First-principles data

We ran PBEsol on a Vac_Fe⁰ center (next to 3 Fe, 8 Ni and 1 Si) in Fe5Ni6Si (C2/m) (supercell size: 24 atoms, reference: pure elements) and found that its formation energy is 1.70 eV.